Formula; System; Method; Remark; Local moment on the W atom (charge 0, in its PAW sphere) [μB]; Local moment on the W atom (charge -2, in its PAW sphere) [μB]
rutile MgF2; W interstitial; DFT-r2SCAN; "the spin is unsure; a lower state may be missing"; 1.70; 2.94